DFT results

VASP (PBEsol) gives GaSb with 35% AlSb, doped with 10^18.5 cm⁻³ Be, grown at 520 °C with anion share 0.5 (remark: in holes, at the solubility limit) a log10 of the maximum achievable doping in cm⁻³ of 19.94.